* LaCl3 (10-10), reaction La* + 3 Cl* + 3 Hacac(g) → La vacancy + La(acac)3(g) + 3 HCl(g) at a top La atom (originally bonded to 8 Cl), simulation cell with a 1.96 nm² cross-section parallel to the surface: rev-vdW-DF2//r2SCAN+rVV10 (remark: r2SCAN+rVV10 missed its lab check on which materials etch) overall reaction energy per atom removed 3.72 eV
* ZnF2 (110), reaction Zn* + 2 F* + HCOOH(g) → Zn vacancy + ZnF(HCOO)(g) + HF(g) at a top Zn atom (originally bonded to 5 F), simulation cell with a 1.65 nm² cross-section parallel to the surface: HSE06-D3(BJ)//r2SCAN+rVV10 (remark: r2SCAN+rVV10 missed its lab check on which materials etch) overall reaction energy per atom removed 3.41 eV
* fluorinated β-Ga2O3(010) with 11.6×10¹⁴ F/cm², reaction Ga* + 3 F* + 2 SiI4(g) → Ga vacancy + GaFI2(g) + 2 SiFI3(g) at a top Ga atom (originally bonded to 3 F and 2 O), simulation cell with a 1.37 nm² cross-section parallel to the surface: RPBE//r2SCAN+rVV10 (remark: r2SCAN+rVV10 missed its lab check on which materials etch; the surface is metastable, as it has a lower form) overall reaction energy per atom removed 0.06 eV
* amorphous Al2O3 surface with an F coverage of 7.2 nm⁻², reaction Al* + 3 F* + 2 Hacac(g) → Al vacancy + AlF(acac)2(g) + 2 HF(g) at a top Al atom (originally bonded to 2 O and 2 F), simulation cell with a 1.11 nm² cross-section parallel to the surface: HSE06-D3(BJ)//r2SCAN+rVV10 (remark: r2SCAN+rVV10 missed its lab check on which materials etch; one patch of a glass that a learned potential made; the surface is metastable, as it has a lower form) overall reaction energy per atom removed 2.11 eV
* HfF4(s) (C2/c), etch reaction HfF4(s) + 2 Hacnac(g) → HfF2(acnac)2(g) + 2 HF(g) (acnac = 4-iminopent-2-en-2-olate): rev-vdW-DF2//r2SCAN+rVV10 (remark: only r2SCAN+rVV10 has a lab check's verdict) overall reaction energy per atom removed 1.93 eV
* (11-20) face of alpha-AlF3, reaction Al* + 3 F* + SiCl4(g) → Al vacancy + AlF2Cl(g) + SiFCl3(g) at a top Al atom (originally bonded to 5 F), simulation cell with a 1.39 nm² cross-section parallel to the surface: r2SCAN+rVV10 (remark: this method missed its lab check on which materials etch) overall reaction energy per atom removed 3.95 eV
* fluorinated rutile SnO2(110), with 9.3 F per nm², reaction Sn* + 4 F* + 4 Hacac(g) → Sn vacancy + Sn(acac)4(g) + 4 HF(g) at a top Sn atom (originally bonded to 5 O and 1 F), 1.29 nm² cell: HSE06-D3(BJ)//r2SCAN+rVV10 (remark: r2SCAN+rVV10 missed its lab check on which materials etch; sensitive to the slab's thickness) overall reaction energy per atom removed 6.22 eV
* HfF4 (100), reaction Hf* + 4 F* + 3 Ga(NMe2)3(g) → Hf vacancy + HfF(NMe2)3(g) + 3 GaF(NMe2)2(g) at a top Hf atom (originally bonded to 6 F), simulation cell with a 1.52 nm² cross-section parallel to the surface: r2SCAN+rVV10 (remark: this method missed its lab check on which materials etch) overall reaction energy per atom removed 4.89 eV
* amorphous ZrF4, reaction Zr* + 4 F* + Al(CH3)3(g) → Zr vacancy + ZrF3(CH3)(g) + AlF(CH3)2(g) at a top Zr atom (originally bonded to 6 F), simulation cell with a 1.39 nm² cross-section parallel to the surface: HSE06-D3(BJ)//r2SCAN+rVV10 (remark: r2SCAN+rVV10 missed its lab check on which materials etch; one site of one small amorphous model) overall reaction energy per atom removed 2.95 eV
* Ir(111) (one adatom), reaction Ir* + 2 HCl(g) + PMe3(g) → IrCl2(PMe3)(g) + H2(g) at the added Ir atom (originally bonded to 3 Ir), simulation cell with a 1.59 nm² cross-section parallel to the surface: RPBE//r2SCAN+rVV10 (remark: not checked against measurements; its electronic state is in doubt) overall reaction energy per atom removed -1.15 eV
* MnCl2(s) (R-3m), etch reaction MnCl2(s) + 2 PMe3(g) → MnCl2(PMe3)2(g): RPBE//r2SCAN+rVV10 (remark: only r2SCAN+rVV10 has a lab check's verdict) overall reaction energy per atom removed -0.58 eV
* amorphous HfOF2, reaction Hf* + 4 F* + HBr(g) → Hf vacancy + HfF3Br(g) + HF(g) at a top Hf atom (originally bonded to 6 F), 1.39 nm² cell: rev-vdW-DF2//r2SCAN+rVV10 (remark: r2SCAN+rVV10 missed its lab check on which materials etch; one site of one small amorphous model) overall reaction energy per atom removed 2.47 eV
* LaF3 (0001), reaction La* + 3 F* + 2 N2H4(g) → La vacancy + LaF3(N2H4)2(g) at a top La atom (originally bonded to 9 F), simulation cell with a 1.33 nm² cross-section parallel to the surface: RPBE//r2SCAN+rVV10 (remark: not checked against measurements) overall reaction energy per atom removed 1.77 eV
* CuI (110), reaction Cu* + I* + HNMe2(g) → Cu vacancy + Cu(NMe2)(g) + HI(g) at a top Cu atom (originally bonded to 3 I), simulation cell with a 1.52 nm² cross-section parallel to the surface: r2SCAN+rVV10 (remark: this method missed its lab check on which materials etch; includes a rearrangement of the surface; the vacancy's form may be peculiar to r2SCAN+rVV10) overall reaction energy per atom removed 5.59 eV
* InF3 (01-12), reaction In* + 3 F* + 3 Hacac(g) → In vacancy + In(acac)3(g) + 3 HF(g) at a top In atom (originally bonded to 6 F), simulation cell with a 1.17 nm² cross-section parallel to the surface: HSE06-D3(BJ)//r2SCAN+rVV10 (remark: r2SCAN+rVV10 missed its lab check on which materials etch) overall reaction energy per atom removed 3.26 eV
* CoCl2 (10-14), reaction Co* + 2 Cl* + DME(g) → Co vacancy + CoCl2(DME)(g) (DME = 1,2-dimethoxyethane) at a top Co atom (originally bonded to 5 Cl), simulation cell with a 1.49 nm² cross-section parallel to the surface: r2SCAN+rVV10 (remark: not checked against measurements) overall reaction energy per atom removed 1.33 eV
* adsorbate-free m-HfO2(-111), reaction Hf* + 4 CH3OH(g) → Hf vacancy holding 4 H + Hf(OCH3)4(g) at a top Hf atom (originally bonded to 6 O), simulation cell with a 1.31 nm² cross-section parallel to the surface: ωB97M-V//r2SCAN+rVV10 (remark: r2SCAN+rVV10 missed its lab check on which materials etch) overall reaction energy per atom removed -0.44 eV
* Ru(0001) (one adatom), reaction Ru* + 3 Hhfac(g) → Ru(hfac)3(g) + 1.5 H2(g) at the added Ru atom (originally bonded to 3 Ru), simulation cell with a 1.57 nm² cross-section parallel to the surface: RPBE//r2SCAN+rVV10 (remark: not checked against measurements; its electronic state is in doubt) overall reaction energy per atom removed -0.31 eV
* bulk YF3 (Pnma), etch reaction YF3(s) + 3 Hacac(g) → Y(acac)3(g) + 3 HF(g): HSE06-D3(BJ)//r2SCAN+rVV10 (remark: only r2SCAN+rVV10 has a lab check's verdict) overall reaction energy per atom removed 3.05 eV
* fluorinated bixbyite Y2O3(111) with 3.1 F/nm², reaction Y* + 3 F* + Sn(acac)2(g) → Y vacancy + YF2(acac)(g) + SnF(acac)(g) at a top Y atom (originally bonded to 3 O and 3 F), simulation cell with a 1.94 nm² cross-section parallel to the surface: RPBE//r2SCAN+rVV10 (remark: r2SCAN+rVV10 missed its lab check on which materials etch) overall reaction energy per atom removed 4.92 eV
* fivefold site on the (100) surface of ScF3, reaction Sc* + 3 F* + Si(CH3)3(OCH3)(g) → Sc vacancy + ScF2(OCH3)(g) + SiF(CH3)3(g) at a top Sc atom (originally bonded to 5 F), simulation cell with a 1.62 nm² cross-section parallel to the surface: ωB97M-V//r2SCAN+rVV10 (remark: r2SCAN+rVV10 missed its lab check on which materials etch; the vacancy's form may be peculiar to r2SCAN+rVV10) overall reaction energy per atom removed 5.42 eV
* LiF (100), reaction Li* + F* + Si(CH3)3(OCH3)(g) → Li vacancy + Li(OCH3)(g) + SiF(CH3)3(g) at a top Li atom (originally bonded to 5 F), simulation cell with a 1.18 nm² cross-section parallel to the surface: RPBE//r2SCAN+rVV10 (remark: r2SCAN+rVV10 missed its lab check on which materials etch) overall reaction energy per atom removed 3.36 eV
* ZnCl2(s) (Pna21), etch reaction ZnCl2(s) + 2 Hacac(g) → Zn(acac)2(g) + 2 HCl(g): ωB97M-V//r2SCAN+rVV10 (remark: only r2SCAN+rVV10 has a lab check's verdict) overall reaction energy per atom removed 1.76 eV
* bare (10-10) surface of wurtzite ZnO, reaction Zn* + 2 HCl(g) + 2 THF(g) → Zn vacancy holding 2 H + ZnCl2(THF)2(g) at a top Zn atom (originally bonded to 3 O), simulation cell with a 1.34 nm² cross-section parallel to the surface: rev-vdW-DF2//r2SCAN+rVV10 (remark: not checked against measurements) overall reaction energy per atom removed -2.61 eV